Computed values

## CsPbInBrCl5 in P1
SevenNet-l3i5 (machine-learned potential) results
Hill-averaged shear modulus G_H: 3.78 GPa
E_VRH: 9.83 GPa
maximum zone-centre phonon frequency ω_max of the modelled cell: 229.2 cm-1
mixing energy relative to CsPbInCl6 and CsPbInBr6 in the P312 structure: -0.744 meV/atom
isotropic Poisson ratio (VRH): 0.300
polycrystalline P-wave velocity: 1.997 km/s

## Sr2CaGa2Ge2 in Immm
r2SCAN results
cell volume per atom: 26.5 Å3/atom

## MgRhSb in F-43m
HISS results
mean density of states in a window of roughly ±0.2 eV centred on E_F: 0.445 states/eV per atom
avg. Fermi velocity v_F: 9.515 10⁵ m/s

## Cs2RbMnO4 in Imm2, (100) surface, 12.5 Å film
r2SCAN results
maximum spin magnetic moment on a single atom: 1.555 μB